Simulation summary

According to DFT-r2SCAN, Cs2Li4ReO6 (P-3m1, no. 164) (keeping the Cs2Li4UO6 lattice) has a net magnetic moment of 0.08 μB per atom.